DFT results

KAsSeS [Cm] was studied in r2SCAN, where its calculated bandgap equals 0.72 eV. Within vdW-DF3-opt2, YOBr [P4/nmm] is found to have a calculated bandgap of 4.24 eV.